First-principles data

Within PBE+SOC, GaScSb<sub>2</sub>SeTe<sub>5</sub> in Pm, No. 6 (remark: doubtful: it includes the strain energy of another functional's geometry) is found to have a mixing enthalpy with respect to Pm GaSb<sub>3</sub>SeTe<sub>5</sub> and Pm GaSc<sub>3</sub>SeTe<sub>5</sub> of 6.448 meV per atom.